Calculated properties

Q: What does MGGAC give for K2Mg2CuAgSe4 [P-1]?
A: The calculated band gap is 2.7 eV.

Q: What does r²SCAN give for the (0001) facet of Ni2CuSn4 [R-3m] (8.6 Å slab)?
A: The calculated band gap is 0.0 eV.

Task: estimate the r2SCAN+rVV10 result for the (110) facet of Pt2NiCu3 [C2/m] (10.1 Å slab).
Answer: calculated band gap 0.0 eV

Task: estimate the HSEsol result for the (11-20) facet of Ba4IrCuZn2 [P-6m2] (8.9 Å slab).
Answer: calculated band gap 0.0 eV

Q: What does r²SCAN give for the (110) facet of ordered BaSe0.5Te0.5 [P4/mmm] (13.5 Å slab)?
A: The calculated band gap is 2.2 eV.

Task: estimate the HSE12 result for the (010) facet of Cu2AsSe2S [Cmc2_1] (3.7 Å slab).
Answer: calculated band gap 0.0 eV

Task: estimate the N12 result for RhAu8 [I4/mmm].
Answer: calculated band gap 0.0 eV

Task: estimate the PBEsol result for the (010) facet of Ba2HfOS3 [Immm] (5.0 Å slab).
Answer: calculated band gap 2.6 eV